{"compound": "Cu₂CeTl₂S₄", "space_group": "C2/m", "method": "HSE06", "calculated energy gap [eV]": 1.4}
{"compound": "Li6NIBr2", "space_group": "C2/m", "method": "HSE06", "calculated energy gap [eV]": 3.5}
{"compound": "C₉H₁₇NO₃", "space_group": "P2₁", "method": "HSE06", "calculated energy gap [eV]": 6.5}
{"compound": "C₁₈H₁₆CoN₁₄O₂", "space_group": "P1̄", "method": "r2SCAN+rVV10", "calculated energy gap [eV]": 1.8}
{"compound": "C₁₂H₁₈N₄NiO₃", "space_group": "P1̄", "method": "HSE06", "calculated energy gap [eV]": 3.2}
{"compound": "Pu₂NaRbBr₈", "space_group": "P2/m", "method": "r2SCAN+rVV10", "calculated energy gap [eV]": 1.1}
{"compound": "ZnBa₂As₂", "space_group": "Ibam", "method": "HSE06", "calculated energy gap [eV]": 1.2}
{"compound": "ZnK₂SiTe₄", "space_group": "I4̄2m", "method": "HSE06", "calculated energy gap [eV]": 1.6}